InSr2 (space group P-62m) / HSE12 / calculated band gap: 0.00 eV
CI3F3Ge (space group C2/m) / rVV10 / average volume per atom: 28.6 Å^3/atom
strontium monosulfide (space group Pm-3m), P = 3 GPa / LDA / calculated lowest direct bandgap: 1.647 eV; vs observed: SrS (NaCl type, Fm-3m) at ambient pressure: smallest direct gap = 4.83 eV (single crystal, 2 K, direct gap at X point)
Pb3Hg2S4Te (space group Imm2) / HSE06 / average volume per atom: 33.6 Å^3/atom
Bi2SbS2 (space group C2/m), (001) biaxial strain, ε = +4.5% / GGA-PBEsol / D(E) averaged from about 0.2 eV below to about 0.2 eV above E_F: 0.062 states/eV per atom / strain energy per atom: 15.43 meV atom⁻¹ / average of the two in-plane principal stresses (tension taken as positive): 2.018 GPa
Li5PTe (space group P4/mmm) / HSE06 / average volume per atom: 16.9 Å^3/atom
Ir3MoTi2Hf2 (space group I-4m2), (001) biaxial strain, ε = +0.5% / r²SCAN / strain energy per atom: 0.913 meV atom⁻¹ / average of the two in-plane principal stresses (tension taken as positive): 2.034 GPa
cuprous hexafluoroantimonate (space group Fm-3m) / r²SCAN / average volume per atom: 16.3 Å^3/atom